BaIrNiZn (R3m) was studied in MACE-MPA-0 (machine-learned potential), where its Hill shear modulus equals 23.00 GPa, its Young's modulus E in the Hill approximation equals 62.20 GPa, its elastic constant C11 equals 169.2 GPa, its elastic constant C12 equals 77.71 GPa, its elastic constant C13 equals 23.43 GPa and its elastic constant C33 equals 93.12 GPa.